DFT results

Crystal  System  Functional  Remark  Result
amorphous SiO2 with 4.1 Si-CH3 groups/nm²  Xe atom (no bond to the surface) of reacted XeF2 (split into Xe (with no bond to the surface), CH3F (with CH3 from the slab, with no bond to the surface) and F (on Si)), 0.69 nm⁻² coverage  HSE06 ΔSCF on r2SCAN+rVV10 geometries  its lab check passed, but had no case like this; one small patch, and a learned potential made the glass; other products may be lower  Xe 3d5/2 BE (vs. E_vac of the adsorbate-free surface, one-point calibration to experiment) 675.13 eV
Ru(0001) surface with a monolayer of hydrogen adsorbed at fcc hollow sites  Xe atom (no bond to the surface) of reacted XeF2 (split into Xe (with no bond to the surface), F (on Ru) and HF (with H from the slab, with no bond to the surface)), 0.99 nm⁻² coverage  r2SCAN ΔSCF on r2SCAN+rVV10 geometries  its lab check passed, but had no case like this; other products may be lower  xenon 3d5/2 electron binding energy below the Fermi level after calibration against a single experimental peak 669.71 eV